## GaN (110) [F-43m]/BaTiO₃ (110) [P4mm] heterojunction
r2SCAN+rVV10 with HSE06 band edges results
VBO (GaN − BaTiO₃): 1.63 eV
CBO (GaN − BaTiO₃): 1.35 eV

## Fm-3m Li2Se(110) on Pnma Sr3SiO(100)
r2SCAN+rVV10 with HSE06 band edges results
VBO (Li₂Se − Sr₃SiO): -2.72 eV
CBO (Li₂Se − Sr₃SiO): 0.269 eV

## R-3m RbNdO2(10-14) on Pm-3m LaAlO3(110), fit 3
r2SCAN+rVV10 with HSE06 band edges results
remark: 4f levels left out
VBO (RbNdO₂ − LaAlO₃): 0.710 eV
CBO (RbNdO₂ − LaAlO₃): 0.630 eV

## InN (11-20) [P6₃mc]/ZnAl₂Te₄ (100) [I-4] heterojunction
r2SCAN+rVV10 with HSE06 band edges results
VBO (InN − ZnAl₂Te₄): 0.800 eV
CBO (InN − ZnAl₂Te₄): -0.712 eV

## As₂Se₃ (010) [P2₁/c]/KBiS₂ (10-14) [R-3m] heterojunction
r2SCAN+rVV10 with HSE06 band edges results
VBO (As₂Se₃ − KBiS₂): -0.0126 eV
CBO (As₂Se₃ − KBiS₂): 0.259 eV

## Zr₃GeO₈ (001) [I-42m]/Ca₂Ta₂O₇ (100) [Fd-3m] heterojunction
r2SCAN+rVV10 with HSE06 band edges results
VBO (Zr₃GeO₈ − Ca₂Ta₂O₇): -3.16 eV
CBO (Zr₃GeO₈ − Ca₂Ta₂O₇): -1.15 eV

## As₂Te₃ (100) [C2/m]/BaO (100) [Fm-3m] heterojunction
r2SCAN+rVV10 with HSE06 band edges results
VBO (As₂Te₃ − BaO): 0.709 eV
CBO (As₂Te₃ − BaO): -1.85 eV

## CsBr (110) [Pm-3m]/Si (111) [Fd-3m] heterojunction, lattice match 4
r2SCAN+rVV10 with HSE06 band edges results
VBO (CsBr − Si): -3.55 eV
CBO (CsBr − Si): 0.896 eV

## BaSe (100) [Fm-3m]/MoTe₂ (0001) [P6₃/mmc] heterojunction
r2SCAN+rVV10 with HSE06 band edges results
VBO (BaSe − MoTe₂): -0.0930 eV
CBO (BaSe − MoTe₂): 1.37 eV

## CaZn₂As₂ (0001) [P-3m1]/GaS (0001) [P6₃/mmc] heterojunction
r2SCAN+rVV10 with HSE06 band edges results
VBO (CaZn₂As₂ − GaS): 1.86 eV
CBO (CaZn₂As₂ − GaS): 0.791 eV

## Cmcm DyCl3(001) on Fd-3m Ge(100)
r2SCAN+rVV10 with HSE06 band edges results
remark: 4f levels left out
VBO (DyCl₃ − Ge): -3.67 eV
CBO (DyCl₃ − Ge): 0.443 eV

## GaGeTe (0001) [R-3m]/CdS (111)B [F-43m] heterojunction, lattice match 2
r2SCAN+rVV10 with HSE06 band edges results
VBO (GaGeTe − CdS): 0.773 eV
CBO (GaGeTe − CdS): -0.533 eV